According to HSE, a (1 0 0)-oriented Ge2Si surface [C2] (8.3-Å-thick slab passivated with hydrogen) has a computed bandgap of 2.29 eV.